[DFT-PBEsol] hexagonal Cs₂O₃W (space group No. 190) (remark: without LO-TO splitting): ω_max(Γ) = 919 cm⁻¹